Within r2SCAN, Co<sub>8</sub>Nb<sub>3</sub>Pt (space group P3m1) is found to have a calculated electronic band gap E<sub>g</sub> with SOC included of 0.00 eV.

Within HSE06, GeO<sub>6</sub>PbSb (space group P-31c) is found to have a calculated electronic band gap E<sub>g</sub> with SOC included of 0.00 eV.

Within r2SCAN, BaNiSn (space group C2/m) is found to have a calculated electronic band gap E<sub>g</sub> with SOC included of 0.00 eV.

SbZn<sub>2</sub>Zr (space group I-4m2) was studied in r2SCAN, where its calculated electronic band gap E<sub>g</sub> with SOC included equals 0.00 eV.

Ge<sub>2</sub>Mn<sub>2</sub>Th (space group I4/mmm) was studied in r2SCAN, where its calculated electronic band gap E<sub>g</sub> with SOC included equals 0.00 eV.

Within r2SCAN, In<sub>3</sub>PdPt<sub>2</sub>Y<sub>3</sub> (space group P-62m) is found to have a calculated electronic band gap E<sub>g</sub> with SOC included of 0.00 eV.

Within r2SCAN, Bi-2234 (Bi<sub>2</sub>Ca<sub>3</sub>Cu<sub>4</sub>O<sub>12</sub>Sr<sub>2</sub>) is found to have a calculated electronic band gap E<sub>g</sub> with SOC included of 0.00 eV.

AuGa<sub>2</sub>Rh<sub>3</sub> (space group P4/mmm) was studied in r2SCAN, where its calculated electronic band gap E<sub>g</sub> with SOC included equals 0.00 eV.

Within r2SCAN+rVV10, BiMg<sub>6</sub>Sb (space group Amm2) is found to have a calculated electronic band gap E<sub>g</sub> with SOC included of 0.00 eV.

Within r2SCAN+rVV10, BiIn<sub>2</sub>Te (space group Cmcm) is found to have a calculated electronic band gap E<sub>g</sub> with SOC included of 0.00 eV.

InPd<sub>2</sub>Ta (space group P4/mmm) was studied in r2SCAN, where its calculated electronic band gap E<sub>g</sub> with SOC included equals 0.00 eV.

Within r2SCAN, Ir<sub>4</sub>V<sub>3</sub>Zn (space group P4/mmm) is found to have a calculated electronic band gap E<sub>g</sub> with SOC included of 0.00 eV.